Relaxed structures from a DFT study of Te on Sb's site at the Sb core of the 90° Shockley partial in GaSb (F-43m)

They can include metastable forms and reference structures, such as a clean host or a free molecule. Learned potentials proposed many of the starting structures, and made any amorphous part.

The defect in the dipole's cell (Ga288Sb287Te, charge -1), relaxed in r2SCAN:
576
Lattice="21.2393 -21.3152 0.0118 23.7565 21.3152 -0.032 0 0 17.3492" pbc="T T T"
Sb 22.12 -18.208 0.008
Ga 24.594 -17.309 0.009
Sb 24.488 -14.652 0.008
Sb 16.969 -14.643 0.005
Ga 19.48 -13.753 0.01
Ga 26.954 -13.716 0.003
Sb 11.874 -11.115 0.015
Sb 19.442 -11.092 0.009
Sb 26.919 -11.075 0.003
Ga 21.951 -10.209 0.008
Sb 21.981 -7.551 0.012
Sb 29.424 -7.562 0.003
Ga 16.98 -6.653 0.002
Ga 24.487 -6.657 0.009
Ga 31.913 -6.699 0.024
Ga 9.304 -6.625 0.013
Sb 31.938 -4.058 0.021
Sb 9.213 -3.96 0.016
Sb 17.101 -3.991 -0.002
Sb 24.597 -4.002 0.017
Ga 4.151 -3.104 0.012
Ga 19.653 -3.114 0.006
Ga 27.099 -3.095 0.007
Sb 20.005 -0.467 0.008
Sb 27.423 -0.452 0.004
Ga 1.242 0.45 0.03
Ga 22.518 0.451 -0.004
Sb 30.408 3.04 -0.001
Sb 22.85 3.099 0.006
Sb 38.341 3.055 -0.003
Sb 15.514 3.232 0.001
Ga 33.017 3.848 0.042
Ga 17.994 4.049 0.004
Ga 25.377 4.002 0.007
Ga 40.837 4.014 -0.02
Sb 33.084 6.56 0.007
Sb 18.066 6.682 0.003
Sb 25.498 6.661 0.003
Ga 28.019 7.546 0.009
Ga 35.61 7.499 -0.016
Ga 20.55 7.561 -0.002
Sb 20.574 10.208 -0.003
Sb 28.06 10.209 -0.001
Ga 15.607 11.051 0.013
Ga 23.061 11.105 -0.01
Ga 30.58 11.09 0.005
Sb 15.583 13.688 0.043
Sb 23.025 13.761 -0.017
Sb 30.556 13.761 -0.01
Ga 18.056 14.575 -0.023
Ga 25.516 14.654 -0.017
Sb 25.413 17.312 -0.027
Ga 20.407 18.179 -0.023
Sb 3.782 -0.448 0.096
Ga 8.601 0.43 0.076
Ga 34.434 -3.289 0.156
Ga 14.946 0.673 0.345
Sb 34.906 -0.708 0.626
Ga 12.658 0.662 1.342
Sb 37.567 -0.654 1.894
Sb 13.227 -3.864 2.003
Sb 11.875 3.154 2.024
Sb 30.625 -11.097 2.146
Ga 13.172 -6.554 2.093
Ga 37.997 -3.258 2.146
Ga 15.856 -3.05 2.146
Sb 31.008 -0.475 2.121
Ga 42.54 0.472 2.134
Ga 7.03 4.055 2.121
Ga 14.286 4.147 2.135
Sb 36.874 6.558 2.148
Ga 9.416 7.592 2.098
Sb 21.661 17.283 2.14
Ga 24.128 18.191 2.141
Sb 18.387 -18.195 2.168
Ga 20.876 -17.294 2.177
Sb 20.751 -14.642 2.175
Sb 28.189 -14.621 2.154
Ga 15.648 -13.804 2.175
Ga 23.244 -13.756 2.173
Sb 15.646 -11.115 2.169
Sb 23.201 -11.101 2.173
Ga 33.126 -10.285 2.161
Ga 10.619 -10.172 2.187
Ga 18.171 -10.214 2.18
Ga 25.69 -10.201 2.175
Sb 33.113 -7.662 2.167
Sb 25.714 -7.55 2.176
Sb 10.634 -7.472 2.176
Sb 18.208 -7.541 2.189
Ga 20.736 -6.663 2.183
Ga 28.207 -6.665 2.168
Sb 5.459 -3.971 2.19
Sb 20.856 -4.001 2.194
Sb 28.296 -4.011 2.172
Ga 23.381 -3.098 2.183
Ga 30.791 -3.136 2.194
Ga 7.966 -3.023 2.229
Sb 16.408 -0.434 2.248
Sb 23.676 -0.445 2.193
Ga 18.901 0.439 2.21
Ga 5.09 0.457 2.248
Ga 26.205 0.465 2.158
Sb 4.595 3.1 2.167
Sb 19.146 3.094 2.176
Sb 26.616 3.106 2.177
Ga 36.917 3.847 2.153
Ga 21.642 3.995 2.178
Ga 29.189 3.972 2.176
Sb 29.283 6.644 2.175
Sb 21.762 6.652 2.169
Sb 14.349 6.758 2.167
Ga 31.835 7.487 2.189
Ga 16.846 7.557 2.17
Ga 24.26 7.558 2.171
Sb 16.855 10.189 2.175
Sb 24.304 10.218 2.164
Sb 31.866 10.187 2.17
Ga 19.331 11.083 2.166
Ga 26.808 11.115 2.165
Sb 19.294 13.729 2.158
Sb 26.788 13.777 2.157
Ga 21.768 14.631 2.153
Ga 29.297 14.679 2.162
Sb 23.794 20.851 2.154
Ga 35.59 -6.822 2.257
Sb 35.562 -4.195 2.335
Sb 34.266 2.987 2.262
Sb 7.68 -0.358 2.414
Ga 33.474 0.43 2.541
Sb 12.669 -0.382 3.874
Ga 38.671 0.442 4.149
Ga 12.08 -2.978 4.227
Sb 41.244 -0.466 4.224
Ga 10.67 4.107 4.223
Sb 22.128 -18.205 4.345
Ga 24.603 -17.305 4.349
Sb 16.967 -14.656 4.337
Sb 24.481 -14.656 4.343
Ga 19.479 -13.765 4.341
Ga 26.958 -13.766 4.338
Sb 11.878 -11.113 4.349
Sb 19.445 -11.104 4.342
Sb 26.906 -11.121 4.338
Ga 29.387 -10.25 4.323
Ga 14.39 -10.165 4.327
Ga 21.954 -10.218 4.342
Sb 21.988 -7.559 4.344
Sb 29.378 -7.62 4.334
Sb 14.408 -7.47 4.303
Ga 31.878 -6.846 4.335
Ga 24.49 -6.658 4.343
Sb 31.868 -4.231 4.332
Sb 39.219 -4.071 4.336
Sb 24.605 -4.003 4.344
Ga 4.119 -3.119 4.347
Ga 27.109 -3.106 4.339
Sb 27.368 -0.451 4.339
Ga 29.866 0.433 4.291
Ga 1.259 0.459 4.326
Sb 15.432 3.099 4.281
Sb 22.858 3.102 4.349
Sb 38.317 3.085 4.299
Sb 8.204 3.227 4.324
Ga 17.921 3.975 4.337
Ga 25.383 4.01 4.343
Ga 40.838 3.999 4.296
Sb 18.036 6.628 4.336
Sb 10.654 6.736 4.252
Sb 25.509 6.673 4.338
Ga 20.524 7.526 4.337
Ga 35.622 7.5 4.328
Ga 13.127 7.599 4.337
Ga 28.033 7.566 4.335
Sb 13.118 10.22 4.341
Sb 20.561 10.179 4.33
Sb 28.085 10.237 4.33
Ga 23.047 11.088 4.333
Ga 30.611 11.138 4.329
Sb 23.015 13.744 4.323
Sb 30.622 13.828 4.323
Ga 18.056 14.597 4.332
Ga 25.504 14.639 4.322
Sb 25.391 17.295 4.313
Ga 20.414 18.197 4.298
Ga 16.955 -6.612 4.356
Ga 9.388 -6.504 4.354
Sb 17.041 -3.94 4.369
Sb 9.414 -3.792 4.358
Ga 19.615 -3.091 4.36
Sb 3.765 -0.459 4.35
Sb 19.966 -0.444 4.444
Ga 15.153 0.426 4.398
Ga 22.506 0.453 4.395
Sb 30.42 3.057 4.369
Ga 33.043 3.886 4.44
Sb 33.085 6.584 4.391
Ga 15.622 11.022 4.355
Sb 15.61 13.646 4.382
Ga 34.286 -3.302 4.496
Ga 8.792 0.66 4.69
Sb 33.784 -0.707 4.988
Ga 11.073 0.65 5.696
Sb 31.173 -0.662 6.307
Sb 37.699 -0.502 6.378
Ga 42.494 0.452 6.41
Sb 11.816 3.141 6.372
Ga 9.427 7.576 6.442
Sb 18.358 -18.209 6.503
Ga 20.856 -17.311 6.512
Sb 20.738 -14.654 6.515
Sb 28.187 -14.613 6.522
Ga 23.235 -13.769 6.515
Ga 15.702 -13.748 6.505
Sb 15.674 -11.076 6.492
Sb 23.19 -11.112 6.515
Sb 30.63 -11.103 6.489
Ga 33.117 -10.25 6.521
Ga 10.621 -10.174 6.519
Ga 18.195 -10.2 6.509
Ga 25.68 -10.217 6.506
Sb 25.699 -7.568 6.513
Sb 33.108 -7.626 6.529
Sb 10.633 -7.477 6.521
Sb 18.231 -7.537 6.506
Ga 20.756 -6.66 6.513
Ga 28.193 -6.704 6.508
Ga 13.169 -6.558 6.493
Sb 28.254 -4.061 6.515
Sb 5.432 -4.007 6.506
Sb 20.879 -4.002 6.512
Sb 13.215 -3.866 6.484
Ga 30.746 -3.262 6.486
Ga 37.965 -3.169 6.481
Ga 7.925 -3.052 6.505
Ga 23.406 -3.101 6.518
Sb 23.746 -0.453 6.538
Ga 26.256 0.474 6.53
Sb 4.594 3.113 6.509
Sb 19.12 3.087 6.516
Sb 26.612 3.119 6.518
Ga 14.301 4.005 6.466
Ga 21.63 3.984 6.513
Ga 29.165 4.001 6.509
Ga 37.036 3.98 6.507
Ga 7.04 4.068 6.521
Sb 21.754 6.646 6.509
Sb 14.326 6.655 6.488
Sb 29.276 6.666 6.511
Sb 36.949 6.65 6.491
Ga 16.818 7.511 6.505
Ga 24.257 7.545 6.507
Ga 31.814 7.539 6.529
Sb 16.848 10.148 6.516
Sb 24.299 10.205 6.501
Sb 31.858 10.221 6.508
Ga 19.326 11.056 6.497
Ga 26.804 11.096 6.5
Sb 19.302 13.703 6.487
Sb 26.776 13.757 6.491
Ga 21.766 14.641 6.487
Ga 29.282 14.649 6.486
Sb 21.661 17.299 6.474
Ga 24.132 18.206 6.479
Sb 23.805 20.868 6.458
Ga 35.601 -6.817 6.55
Sb 35.574 -4.191 6.592
Ga 15.809 -3.009 6.562
Sb 7.339 -0.436 6.612
Ga 18.668 0.446 6.604
Ga 4.861 0.452 6.556
Sb 34.517 3.054 6.597
Sb 16.065 -0.349 6.75
Ga 35.261 0.48 6.809
Sb 11.072 -0.413 8.204
Ga 38.896 0.418 8.533
Sb 14.446 -7.52 8.64
Sb 39.214 -4.098 8.629
Ga 11.71 -3.007 8.553
Sb 27.555 -0.456 8.63
Sb 41.388 -0.469 8.616
Ga 30.142 0.445 8.619
Sb 30.469 3.091 8.65
Ga 10.683 4.089 8.561
Sb 10.644 6.716 8.611
Ga 18.058 14.575 8.645
Sb 25.411 17.314 8.65
Ga 20.409 18.182 8.642
Sb 22.118 -18.208 8.684
Ga 24.593 -17.309 8.685
Sb 24.487 -14.652 8.683
Sb 16.972 -14.643 8.68
Ga 19.482 -13.753 8.686
Ga 26.954 -13.716 8.679
Sb 11.881 -11.103 8.691
Sb 19.445 -11.09 8.685
Sb 26.92 -11.075 8.678
Ga 14.405 -10.198 8.666
Ga 21.955 -10.206 8.684
Ga 29.412 -10.203 8.658
Sb 29.428 -7.56 8.677
Sb 21.989 -7.546 8.688
Ga 24.497 -6.653 8.687
Ga 31.921 -6.701 8.695
Ga 9.303 -6.625 8.69
Ga 16.985 -6.648 8.679
Sb 31.964 -4.054 8.692
Sb 9.212 -3.96 8.692
Sb 17.107 -3.987 8.675
Sb 24.616 -3.993 8.691
Ga 4.15 -3.104 8.688
Ga 19.66 -3.109 8.688
Ga 27.13 -3.097 8.689
Sb 20.02 -0.463 8.692
Ga 1.234 0.449 8.703
Ga 22.542 0.449 8.694
Sb 38.347 3.05 8.658
Sb 8.266 3.108 8.66
Sb 22.854 3.099 8.685
Sb 15.513 3.233 8.678
Ga 33.072 3.905 8.716
Ga 25.38 4.003 8.689
Ga 40.841 4.01 8.655
Ga 17.991 4.052 8.682
Sb 33.096 6.599 8.681
Sb 18.064 6.684 8.681
Sb 25.499 6.662 8.681
Ga 28.022 7.541 8.686
Ga 35.627 7.515 8.66
Ga 13.127 7.564 8.653
Ga 20.547 7.564 8.676
Sb 13.118 10.192 8.666
Sb 20.573 10.211 8.674
Sb 28.061 10.207 8.675
Ga 15.615 11.02 8.68
Ga 23.059 11.109 8.667
Ga 30.579 11.092 8.682
Sb 15.6 13.647 8.698
Sb 23.023 13.764 8.66
Sb 30.555 13.763 8.666
Ga 25.515 14.657 8.66
Ga 34.472 -3.291 8.799
Sb 3.776 -0.448 8.77
Ga 8.601 0.429 8.753
Ga 14.941 0.674 9.023
Sb 35.003 -0.702 9.179
Ga 12.655 0.663 10.018
Sb 37.605 -0.654 10.568
Sb 13.227 -3.864 10.678
Sb 11.873 3.154 10.7
Sb 18.383 -18.197 10.846
Sb 28.188 -14.618 10.83
Ga 15.653 -13.803 10.85
Ga 23.245 -13.753 10.849
Sb 15.651 -11.113 10.844
Sb 23.205 -11.098 10.849
Sb 30.623 -11.091 10.825
Ga 33.117 -10.265 10.845
Ga 28.22 -6.655 10.847
Ga 13.173 -6.554 10.769
Ga 38.008 -3.264 10.814
Ga 15.856 -3.049 10.821
Ga 26.338 0.447 10.842
Ga 42.519 0.468 10.805
Sb 4.594 3.101 10.843
Sb 26.64 3.101 10.845
Ga 36.934 3.843 10.823
Ga 7.029 4.057 10.797
Ga 14.283 4.148 10.811
Sb 29.295 6.631 10.845
Sb 36.882 6.556 10.822
Sb 21.761 6.654 10.844
Sb 14.349 6.758 10.845
Ga 9.414 7.597 10.775
Ga 24.26 7.559 10.847
Sb 24.303 10.219 10.84
Sb 31.867 10.192 10.847
Ga 19.328 11.088 10.841
Ga 26.808 11.114 10.84
Sb 19.289 13.735 10.834
Sb 26.787 13.777 10.832
Ga 21.763 14.636 10.828
Ga 29.296 14.679 10.838
Sb 21.654 17.288 10.814
Ga 24.121 18.194 10.815
Sb 23.781 20.853 10.826
Ga 20.873 -17.295 10.853
Sb 20.752 -14.642 10.851
Ga 10.622 -10.172 10.865
Ga 18.175 -10.211 10.856
Ga 25.695 -10.195 10.851
Sb 33.104 -7.636 10.86
Sb 10.635 -7.472 10.853
Sb 18.215 -7.537 10.865
Sb 25.725 -7.544 10.854
Ga 35.604 -6.872 10.897
Ga 20.745 -6.658 10.86
Sb 5.457 -3.97 10.866
Sb 20.874 -3.995 10.869
Sb 28.32 -4.001 10.859
Ga 23.406 -3.093 10.863
Ga 30.823 -3.136 10.87
Ga 7.964 -3.023 10.904
Sb 31.084 -0.48 10.9
Sb 16.407 -0.434 10.921
Sb 23.764 -0.446 10.86
Ga 18.899 0.442 10.884
Ga 5.085 0.457 10.923
Sb 34.282 3.001 10.926
Sb 19.146 3.098 10.852
Ga 21.642 3.998 10.853
Ga 29.211 3.953 10.861
Ga 31.839 7.494 10.871
Ga 16.845 7.558 10.85
Sb 16.854 10.189 10.858
Sb 35.597 -4.262 10.95
Ga 33.55 0.425 11.039
Sb 7.676 -0.358 11.09
Sb 12.666 -0.383 12.547
Ga 12.079 -2.978 12.901
Sb 41.248 -0.462 12.916
Ga 38.666 0.423 12.855
Ga 10.67 4.11 12.898
Sb 10.654 6.739 12.927
Sb 22.129 -18.201 13.021
Ga 24.604 -17.299 13.024
Sb 16.965 -14.662 13.013
Sb 24.487 -14.648 13.019
Ga 19.477 -13.765 13.017
Ga 26.964 -13.75 13.014
Sb 11.881 -11.12 13.025
Sb 19.448 -11.104 13.017
Sb 26.92 -11.101 13.016
Ga 14.39 -10.167 13.002
Ga 21.957 -10.214 13.018
Ga 29.402 -10.213 13.001
Sb 21.997 -7.555 13.02
Sb 29.409 -7.575 13.018
Sb 14.41 -7.472 12.977
Ga 31.898 -6.732 13.026
Ga 16.956 -6.613 13.03
Ga 24.501 -6.65 13.022
Ga 9.388 -6.505 13.03
Sb 39.214 -4.063 13.018
Sb 24.631 -3.996 13.023
Sb 17.045 -3.94 13.041
Sb 9.413 -3.793 13.032
Ga 4.115 -3.118 13.022
Ga 19.62 -3.09 13.03
Ga 27.14 -3.092 13.039
Sb 3.758 -0.458 13.024
Sb 27.49 -0.451 13.045
Ga 22.531 0.449 13.044
Ga 1.25 0.46 13
Sb 15.433 3.098 12.954
Sb 22.866 3.1 13.016
Sb 38.308 3.07 12.981
Sb 8.204 3.229 12.999
Ga 17.92 3.979 13.013
Ga 25.396 4 13.015
Ga 40.828 3.992 12.975
Sb 18.034 6.633 13.016
Sb 25.513 6.666 13.008
Ga 20.523 7.53 13.011
Ga 35.625 7.491 13.004
Ga 13.126 7.605 13.011
Ga 28.038 7.557 13.007
Sb 13.117 10.228 13.016
Sb 20.559 10.183 13.004
Sb 28.086 10.231 13.001
Ga 15.62 11.034 13.036
Ga 23.045 11.091 13.007
Ga 30.611 11.135 13.007
Sb 23.011 13.747 12.999
Sb 30.621 13.826 12.998
Ga 18.051 14.604 13.009
Ga 25.5 14.64 12.997
Sb 25.386 17.296 12.987
Ga 20.411 18.202 12.977
Sb 31.886 -4.097 13.07
Ga 34.369 -3.344 13.097
Te 34.762 -0.724 13.093
Sb 19.982 -0.444 13.103
Ga 15.15 0.426 13.069
Sb 30.426 3.044 13.059
Ga 33.022 3.875 13.102
Sb 33.092 6.575 13.065
Sb 15.602 13.659 13.063
Ga 30.044 0.385 13.195
Ga 8.792 0.662 13.364
Ga 11.073 0.651 14.369
Sb 11.817 3.141 15.046
Sb 37.72 -0.488 15.131
Ga 42.499 0.452 15.096
Ga 14.302 4.005 15.139
Ga 9.429 7.584 15.115
Sb 23.808 20.869 15.139
Sb 18.357 -18.208 15.181
Ga 20.855 -17.308 15.187
Sb 20.741 -14.65 15.19
Sb 28.189 -14.608 15.196
Ga 15.686 -13.766 15.18
Ga 23.238 -13.761 15.189
Sb 15.666 -11.09 15.166
Sb 23.198 -11.103 15.189
Sb 30.634 -11.093 15.163
Ga 10.62 -10.178 15.193
Ga 18.188 -10.207 15.182
Ga 25.689 -10.198 15.181
Ga 33.117 -10.23 15.191
Sb 33.107 -7.602 15.202
Sb 10.633 -7.48 15.194
Sb 18.226 -7.543 15.179
Sb 25.72 -7.546 15.191
Ga 35.595 -6.779 15.233
Ga 20.752 -6.663 15.184
Ga 28.215 -6.653 15.189
Ga 13.168 -6.56 15.167
Sb 5.431 -4.006 15.179
Sb 20.877 -4.006 15.182
Sb 28.318 -4.008 15.209
Sb 13.215 -3.868 15.157
Ga 37.979 -3.151 15.176
Ga 7.924 -3.052 15.179
Ga 23.404 -3.103 15.186
Ga 15.809 -3.01 15.233
Ga 30.776 -3.021 15.223
Sb 23.74 -0.455 15.196
Sb 31.469 -0.488 15.245
Ga 4.86 0.453 15.228
Ga 26.25 0.463 15.184
Sb 4.596 3.116 15.183
Sb 19.122 3.085 15.185
Sb 26.616 3.11 15.191
Ga 36.998 3.934 15.185
Ga 21.634 3.982 15.18
Ga 29.171 4.002 15.2
Ga 7.041 4.072 15.195
Sb 21.756 6.644 15.179
Sb 36.932 6.617 15.172
Sb 14.328 6.654 15.158
Sb 29.274 6.665 15.187
Ga 16.816 7.521 15.184
Ga 24.26 7.542 15.176
Ga 31.815 7.526 15.206
Sb 16.843 10.162 15.2
Sb 24.3 10.203 15.172
Sb 31.859 10.211 15.183
Ga 19.324 11.059 15.173
Ga 26.805 11.093 15.171
Sb 19.297 13.706 15.163
Sb 26.775 13.755 15.162
Ga 21.762 14.642 15.164
Ga 29.281 14.649 15.161
Sb 21.656 17.3 15.152
Ga 24.128 18.206 15.156
Sb 35.576 -4.147 15.284
Sb 7.338 -0.436 15.285
Ga 18.671 0.445 15.263
Sb 34.462 2.999 15.258
Sb 16.067 -0.35 15.417
Ga 35.194 0.421 15.512
Sb 11.073 -0.413 16.877
Ga 11.711 -3.007 17.226
Ga 29.964 0.387 17.196
Ga 10.685 4.09 17.233
Ga 14.398 -10.206 17.339
Ga 29.41 -10.204 17.332
Sb 14.441 -7.526 17.313
Sb 39.212 -4.102 17.318
Sb 41.402 -0.47 17.308
Ga 38.923 0.435 17.259
Sb 8.268 3.109 17.333
Sb 10.647 6.717 17.282
Ga 13.13 7.563 17.321
Sb 13.122 10.191 17.328
